DFT results

Crystal  Symmetry  System  Functional  Result
Ti19N20  I4/m  -  r²SCAN  atomic volume 10 A^3/atom
Cs3Cu6Ti2ReTe4Se8  P1  -  r2SCANh  atomic volume 32 A^3/atom
Y7InN7  P4/mmm  -  PBEsol  net spin moment 0.0 μ_B/atom
La2Co  I4/mcm  -  r²SCAN  theoretical density 6.65 g/cm³; signed distance to the hull of all other phases (positive above) 117 meV/atom; atomization energy per atom 4.14 eV atom⁻¹; N(EF) 0.69 per eV per atom
AlB2-type TiB2  P6/mmm  (10-11) surface  PBEsol  γ_surf 3.5 J/m²
Sr2Pt  Fm-3m  (211) face  r2SCAN+rVV10  γ_surf 0.7 J/m²
Sr8Sn7TeO24  P-1  -  r2SCANh  atomic volume 13 A^3/atom
LiMgVO4  I-4  neutral O vacancy (Vac_O), O-rich  r2SCAN+U  defect formation enthalpy ΔHf 5.4 eV